Computed values

r2SCAN+rVV10 predicts that Mg5O9H8 (space group P-3m1) has a nearest-neighbour O–H distance of 0.96 Å and a nearest-neighbour Mg–O distance of 2.07 Å. r²SCAN predicts that Sn2AuPdLa (space group P21/m) has a nearest-neighbour Pd–Sn distance of 2.59 Å, a nearest-neighbour Au–Sn distance of 2.77 Å and a nearest-neighbour La–Au distance of 3.42 Å. r2SCAN+rVV10 predicts that Pu2CeCs2Se6 (space group C2/m) has a nearest-neighbour Ce–Se distance of 2.88 Å, a nearest-neighbour Pu–Se distance of 2.91 Å and a nearest-neighbour Cs–Se distance of 3.62 Å. r2SCAN+rVV10 predicts that In4RbI5 (space group I4/m) has a nearest-neighbour In–I distance of 3.42 Å and a nearest-neighbour Rb–I distance of 3.48 Å. r²SCAN predicts that Rh14MnNb (space group P4/mmm) has a nearest-neighbour Mn–Rh distance of 2.70 Å, a nearest-neighbour Nb–Rh distance of 2.70 Å and a closest Rh–Rh contact distance of 2.70 Å. r²SCAN gives Pd4Ba2Ge3Sb (space group P-4m2) a nearest-neighbour Pd–Ge distance of 2.57 Å, a nearest-neighbour Pd–Sb distance of 2.69 Å and a nearest-neighbour Ba–Pd distance of 3.43 Å. r2SCAN+rVV10 gives Li3AgU2Te6 (space group C2/m) a nearest-neighbour Li–Te distance of 2.96 Å, a nearest-neighbour U–Te distance of 3.04 Å and a nearest-neighbour Ag–Te distance of 3.07 Å. r²SCAN predicts that PtIr2Rh3 (space group P4/mmm) has a nearest-neighbour Rh–Ir distance of 2.66 Å, a closest Pt–Pt contact distance of 2.71 Å and a closest Rh–Rh contact distance of 2.71 Å. r²SCAN predicts that LaYCo2Sn2C (space group Cm) has a nearest-neighbour Co–C distance of 1.71 Å, a nearest-neighbour Co–Sn distance of 2.51 Å, a nearest-neighbour Y–C distance of 2.67 Å and a nearest-neighbour La–C distance of 2.81 Å. r²SCAN predicts that RhNi3Co2 (space group C2/m) has a closest Co–Co contact distance of 2.43 Å, a closest Ni–Ni contact distance of 2.43 Å, a nearest-neighbour Co–Ni distance of 2.44 Å and a nearest-neighbour Co–Rh distance of 2.52 Å. r²SCAN predicts that PtNiCo (space group I4mm) has a nearest-neighbour Co–Ni distance of 2.47 Å and a nearest-neighbour Co–Pt distance of 2.63 Å. r²SCAN gives Ga2Y5As (space group I4/mcm) a nearest-neighbour Y–Ga distance of 2.90 Å and a nearest-neighbour Y–As distance of 3.13 Å.